Computed values

1. coherent rutile TiO2/HfO2 multilayer with periodic (110) stacking, 1 and 3 cation planes in turn, stress-free, space group Pm: r2SCAN+rVV10 (remark: not checked against measurements) normalised weight w_O at the valence band edge 0.99, Ti contribution to the conduction band minimum 0.90, O contribution to the conduction band minimum 0.08
2. Ba-doped Sr2TiO4 (Ruddlesden-Popper phase, 2 Sr replaced per 4 formula units), lowest arrangement found, stress-free, space group Pmma: r2SCAN+rVV10 (remark: not checked against measurements) normalised weight w_O at the valence band edge 0.95, Ti contribution to the conduction band minimum 0.95
3. rutile TiO2 supercell (8 formula units) with 1 Zr substituting for Ti, (101) film clamped to the lattice of SnO2, space group P1: r2SCAN+rVV10 (remark: not checked against measurements; for one orientation of the dopants) normalised weight w_O at the valence band edge 0.96, Ti contribution to the conduction band minimum 0.95
4. periodic (111) heterostructure of alternating SrTiO3 and CaTiO3 perovskite layers, 1 and 1 cation planes in turn, stress-free, space group Pmn21: r2SCAN+rVV10 (remark: not checked against measurements) normalised weight w_O at the valence band edge 0.96, Ti contribution to the conduction band minimum 0.95
5. B-substituted anatase TiO2 with 2 B on the Ti sublattice and 1 vacancy on the O sublattice per 16 f.u., lowest arrangement found, stress-free, space group P-1: r2SCAN+rVV10 (remark: not checked against measurements) normalised weight w_O at the valence band edge 0.97, Ti contribution to the conduction band minimum 0.97
6. rutile TiO2 with 1 Zr for Ti in 8 formula units, (110) film at +2% biaxial strain, space group Cm: r2SCAN+rVV10 (remark: not checked against measurements; for one orientation of the dopants; its symmetry isn't settled) normalised weight w_O at the valence band edge 0.99, Ti contribution to the conduction band minimum 0.95
7. Al-substituted anatase TiO2 with 2 Al on the Ti sublattice and 1 vacancy on the O sublattice per 8 f.u., lowest arrangement found, (101) film at 0% biaxial strain, space group P-1: r2SCAN+rVV10 (remark: not checked against measurements; the anatase cell is partly reconstructed; for one orientation of the dopants) normalised weight w_O at the valence band edge 0.95, Ti contribution to the conduction band minimum 0.97
8. coherent rutile TiO2/GeO2 multilayer with periodic (100) stacking, 5 and 1 cation planes in turn, stress-free, space group P2/m: r2SCAN+rVV10 (remark: not checked against measurements) normalised weight w_O at the valence band edge 0.98, Ti contribution to the conduction band minimum 0.89, O contribution to the conduction band minimum 0.06, Ge contribution to the conduction band minimum 0.05